Computed values

- LaScZn2 (space group P4/mmm), (110) surface, 4.9 Å film: DFT (PBEsol) work function Φ 3.22 eV
- hexagonal Mn2CsFrBr6 (space group P-6m2): DFT (PBEsol) (remark: not the ground state) volume per atom 31.8 Å³/atom
- PdSi3P4 (space group I-42m): B1WC calculated largest energy gap near the Fermi level 1.121 eV, calculated E_LUMO − E_HOMO 1.121 eV
- SrAgO2 (space group P4/mmm), Cu substituting for Ag, 1 in 8: DFT (r2SCAN) cell length a 4.169 Å, length of lattice vector c 3.365 Å, doped-site bond distance d_avg, averaged over the 4 nearest neighbours 1.916 Å, volumetric strain based on volume per atom -1.269 %
- trigonal NbHf5C3 (space group P31m): DFT (r2SCAN) formation energy -0.73 eV per atom
- MoWNi6Ga4 (space group I4/mmm): MACE-MPA-0 (machine-learned potential) shear sound speed (polycrystalline) 2.481 km s⁻¹, elastic Debye temperature θ_D 357.1 K
- SrNiSi (space group P4/nmm), neutral Sr vacancy, 24-atom cell, from the pure elements: DFT (r2SCAN) formation enthalpy 2.64 eV
- tetragonal AlCr4Nb5 (space group P4/mmm), neutral antisite Al on the Nb sublattice (8-fold site), 40-atom cell, from the pure elements: DFT (r2SCAN) formation enthalpy -0.89 eV
- orthorhombic Pd2O3 (space group Cmmm), neutral Pd vacancy (site 2 of 3), 30-atom cell: optB88-vdW near-Fermi-level density of states (DOS, window half-width ≈ 0.4 eV) 0.481 states/eV per atom
- corundum-type V2O3 (space group R-3c), (10-11) face, 7.9 Å film: r2SCAN+D3(BJ) net spin moment 0.80 μB per atom
- PtVSe3Te, atomically thin sheet: WC near-Fermi-level density of states (DOS, window half-width ≈ 0.4 eV) 0.396 states/eV per atom, spin polarisation of the electronic states near the Fermi level 54.66 %, max. atomic spin moment m_s 1.065 Bohr magnetons
- Sr8AuN4 (space group R-3m), La substituting for Sr (site 1 of 2), 1 in 16: DFT (PBEsol) near-Fermi-level density of states (DOS, window half-width ≈ 0.4 eV) 0.310 states/eV per atom
- rhombohedral Ba2NCl (space group R-3m), substitutional Te on the Cl site, 1 in 7: DFT (r2SCAN) cell length a 4.149 Å, length of lattice vector c 22.85 Å, doped-site bond distance d_avg, averaged over the 6 nearest neighbours 3.392 Å, volumetric strain based on volume per atom 2.164 %
- orthorhombic Ni2Co2GeSi3 (space group Fmm2), (110) face, 6.6 Å film: hybrid DFT (HSE06) near-Fermi-level density of states (DOS, window half-width ≈ 0.2 eV) 0.170 states/eV per atom, spin polarisation of the electronic states near the Fermi level 7.56 %, max. atomic spin moment m_s 1.595 Bohr magnetons
- hexagonal MoW2S4Se2 (space group P-6m2), substitutional Bi on the Mo site, 1 in 4: HSE06+D3(BJ) calculated largest energy gap near the Fermi level 0.359 eV, calculated E_LUMO − E_HOMO 0.000 eV
- TiNbCAs (space group P-3m1), (11-20) surface, 4.9 Å film: optB88-vdW (remark: doubtful: it includes the strain energy of another functional's geometry) specific surface energy 2.37 J m⁻²